Simulation summary

## Y2ScTi3Pt3 (Amm2)
mBEEF results
remark: doubtful: it includes the strain energy of another functional's geometry
E$_f$: -0.93 eV/atom

## lutetium dodecaboride (Fm-3m, cubic), (001) surface plane, 11.1 Å film
MS1 results
N(E) within ~0.2 eV of E$_F$: 0.161 states/eV per atom